Simulation summary

Q: What does HISS give for a threefold-coordinated Ge atom bonded to three Si atoms near the interface of strain-relaxed Si0.75Ge0.25(001) with SiO2 (0.5 Å into the Si0.75Ge0.25 from interface 2, total charge +1, reaction: Ge-H + H on an anion → bare Ge + H2) (remark: one path at one site in one model; the same calculation in HSE06 missed its lab check)?
A: The energy of the initial state relative to the neutral dangling bond alone, H2 in the gas and a hole at the valence edge of Si0.75Ge0.25 is -0.31 eV, the energy of the transition state relative to the neutral dangling bond alone, H2 in the gas and a hole at the valence edge of Si0.75Ge0.25 is 0.18 eV and the energy of the final state relative to the neutral dangling bond alone, H2 in the gas and a hole at the valence edge of Si0.75Ge0.25 is 0.04 eV.

Task: estimate the r²SCAN result for a Si dangling bond bonded to two Si atoms and one Ge atom near the interface of a HfO2/SiO2 gate stack on strained Si0.75Ge0.25(001), Si0.75Ge0.25 at the in-plane lattice constant of Si (0.4 Å into the Si0.75Ge0.25 from interface 1, the upper (001) face of Si0.75Ge0.25 against SiO2, total charge +1, reaction: Si-H + H on an anion → bare Si + H2) (remark: one path at one site in one model; the reactants have a lower arrangement; the same calculation in HSE06 missed its lab check).
Answer: energy of the initial state relative to the neutral dangling bond alone, H2 in the gas and a hole at the valence edge of Si0.75Ge0.25 0.12 eV